Computed values

With HSE06, we obtain for a neutral vacancy on the Zr sublattice in hexagonal Mg₃Zr (space group P6₃/mmc, no. 194) (24-atom cell, Zr-rich) (remark: doubtful: it includes the strain energy of another functional's geometry) a formation enthalpy of 0.9 eV. With PET-MAD-S 1.6 (machine-learned potential), we obtain for a neutral vacancy on the Pd sublattice (site 2 of 7) in monoclinic Pt₅Pd₇ (space group Cm, no. 8) (36-atom cell, Pd-rich) a formation enthalpy of 1.2 eV. With PBEsol, we obtain for neutral antisite Mg on the Au sublattice (site 4 of 5) in tetragonal MgPd₃Au₁₂ (space group P4/mmm, no. 123) (32-atom cell, from the pure elements) a formation enthalpy of -1.2 eV. Calculations on a neutral vacancy on the Pt sublattice (site 1 of 5) in tetragonal RuPt₁₄Pd (space group P4/mmm, no. 123) (32-atom cell, from the pure elements) with HSE06 (remark: doubtful: it includes the strain energy of another functional's geometry) yield a formation enthalpy of 0.6 eV. Calculations on a neutral Ne interstitial defect in hexagonal IrZnIn₂ (space group P6₃/mmc, no. 194) (32-atom cell, from the pure elements) with BEEF-vdW (remark: doubtful: it includes the strain energy of another functional's geometry) yield a formation enthalpy of 2.8 eV. Calculations on neutral antisite Cu on the Pd sublattice (site 5 of 5) in tetragonal TaPd₁₄Cu (space group P4/mmm, no. 123) (32-atom cell, from the pure elements) with HSE06 (remark: doubtful: it includes the strain energy of another functional's geometry) yield a formation enthalpy of -0.1 eV. With PBEsol, we obtain for neutral antisite Si on the Sn sublattice (site 1 of 2) in triclinic Sn₂Si₅Ge₇ (space group P1, no. 1) (28-atom cell, from the pure elements) a formation enthalpy of -0.1 eV. With r2SCAN, we obtain for a neutral vacancy on the Ca sublattice in tetragonal Ca₂Ga₅Al₃ (space group P4̄m2, no. 115) (30-atom cell, from the pure elements) a formation enthalpy of 2.4 eV. With HSE06, we obtain for a neutral vacancy on the Ge sublattice (site 2 of 5) in monoclinic Ge₅Si₁₁ (space group Cm, no. 8) (32-atom cell, Ge-rich) (remark: doubtful: it includes the strain energy of another functional's geometry) a formation enthalpy of 3.9 eV. With PBEsol, we obtain for a neutral vacancy on the Fe sublattice (site 2 of 4) in rhombohedral MgSc₃Fe₈ (space group R3m, no. 160) (36-atom cell, from the pure elements) a formation enthalpy of 2.6 eV. Calculations on a neutral vacancy on the F sublattice (6-fold site) in tetragonal Fr₃LuF₆ (space group I4/m, no. 87) (30-atom cell, from the pure elements) with HSE06 (remark: doubtful: it includes the strain energy of another functional's geometry) yield a formation enthalpy of 6.4 eV. Calculations on a neutral vacancy on the Rh sublattice in tetragonal RuRh₂Co (space group P4/mmm, no. 123) (32-atom cell, from the pure elements) with optB86b-vdW (remark: doubtful: it includes the strain energy of another functional's geometry) yield a formation enthalpy of 2.6 eV.